* GaSiS3 (space group P-31m), (0001) surface: r2SCAN+rVV10 E_vac − E_VBM 6.3 eV
* Mg3O4Zn(010) surface (space group Pmn2_1): r²SCAN E_vac − E_VBM 6.0 eV
* BiTiNbO6 (space group Pna21), (110) surface: r2SCAN+rVV10 E_vac − E_VBM 5.8 eV
* anticotunnite Na2S(100) surface: r2SCAN+rVV10 E_vac − E_VBM 3.4 eV
* HgRb2Se4Sn(110) surface (space group I-42m): r²SCAN E_vac − E_VBM 3.6 eV
* Rb2Pd3S4 (space group Fmmm), (001) surface: r2SCAN+rVV10 E_vac − E_VBM 3.8 eV
* AlN(110) surface (space group F-43m): r²SCAN E_vac − E_VBM 5.8 eV; vs experimental value: AlN (P63mc): ionisation energy = 9.5 eV (air-exposed epitaxial film, unchanged after sputter and anneal, synchrotron ARUPS)
* Cu2RbS4V(010) surface (space group Ama2): r²SCAN E_vac − E_VBM 4.3 eV
* Sn2Te3(001) surface (space group Pnma): r²SCAN E_vac − E_VBM 5.1 eV
* Ba5In4Te4S7 (space group Imm2), (010) surface: r²SCAN E_vac − E_VBM 5.8 eV
* Mg3Bi2Te (space group C2/m), (001) surface: r2SCAN+rVV10 E_vac − E_VBM 4.6 eV
* BaO3Zn2(010) surface (space group Cmc2_1): r2SCAN+rVV10 E_vac − E_VBM 4.8 eV
* O9Ti3Y2(010) surface (space group Pnma): r²SCAN E_vac − E_VBM 5.8 eV
* GaLa3O6(110) surface (space group Cmc2_1): r²SCAN E_vac − E_VBM 5.0 eV
* Cd2O3Sr(001) surface (space group Cmcm): r²SCAN E_vac − E_VBM 4.6 eV
* GePdS(010) surface (space group Pca2_1): r²SCAN E_vac − E_VBM 5.8 eV
* ClO2SbSr(130) surface (space group Cmcm): r2SCAN+rVV10 E_vac − E_VBM 5.2 eV
* SrB4O7 (space group Pmn21), (010) surface: r2SCAN+rVV10 E_vac − E_VBM 6.3 eV
* BeCdSe2(010) surface (space group Pna2_1): r²SCAN E_vac − E_VBM 6.1 eV
* Cd2HgS3(110) surface (space group Cmc2_1): r²SCAN E_vac − E_VBM 6.1 eV
* C5Ca4CoNi2(001) surface (space group C2/m): r2SCAN+rVV10 E_vac − E_VBM 2.1 eV
* HgGa2Se3 (space group C2/m), (100) surface: r²SCAN E_vac − E_VBM 5.4 eV
* BBaF5(001) surface (space group P2_1/m): r²SCAN E_vac − E_VBM 10.6 eV
* CdHg2STe2(010) surface (space group Imm2): r2SCAN+rVV10 E_vac − E_VBM 5.3 eV
* As2SrZn2(10-11) surface (space group P-3m1): r²SCAN E_vac − E_VBM 3.8 eV
* GeSiSn2(100) surface (space group I-42d): r²SCAN E_vac − E_VBM 4.9 eV
* Fe2La2S5(010) surface (space group Cmc2_1): r²SCAN E_vac − E_VBM 5.1 eV
* La2O5Sr2(110) surface (space group Cmce): r²SCAN E_vac − E_VBM 4.4 eV
* B2Lu2Na2O10Te(010) surface (space group P2_1/c): r²SCAN E_vac − E_VBM 5.9 eV
* spinel Cr2MnS4(311) surface: r²SCAN E_vac − E_VBM 5.5 eV
* Pb3O4 (space group Pbam), (110) surface: r²SCAN E_vac − E_VBM 5.5 eV
* α-Na2O4U(010) surface: r²SCAN E_vac − E_VBM 5.3 eV